Computed values

When La2Pt8NiPd (P-6m2, hexagonal) is calculated with r²SCAN, the K0 is 187 GPa. We ran PET-OMat-S (machine-learned potential) on Sc4IrCo2 (R-3m, rhombohedral) and found that its K0 is 99 GPa. We ran r²SCAN on InAl2B (C2/m, monoclinic) and found that its K0 is 65 GPa. We ran rev-vdW-DF2 on W3SeS5 (Cm, monoclinic) and found that its K0 is 57 GPa. When SnGeTe3S (P1, triclinic) is calculated with PET-MAD-S 1.6+D3(BJ) (machine-learned potential), the K0 is 19 GPa. We ran MACE-MPA-0 (machine-learned potential) on Pt6Ir4AlCo (Amm2, orthorhombic) (remark: not the ground state) and found that its K0 is 281 GPa. We ran GGA-PBEsol on SrAcO2I (I4mm, tetragonal) and found that its K0 is 35 GPa. When Ni7GaP2 (I4/mmm, tetragonal) is calculated with MACE-MPA-0 (machine-learned potential), the K0 is 183 GPa. We ran vdW-DF2 on AlInSe2 (Cm, monoclinic) and found that its K0 is 22 GPa. When Sr4In3AuN4 (I4mm, tetragonal) is calculated with SevenNet-0 (machine-learned potential), the K0 is 58 GPa. We ran GGA-PBEsol on LaAuCu2 (R3m) and found that its K0 is 91 GPa. We ran SG4 on Li2SrAsH (Cmcm) and found that its K0 is 40 GPa.